Calculated properties

BaPdSe3 (P63/mmc) / MACE-MPA-0 (machine-learned potential) / formation energy -0.93 eV per atom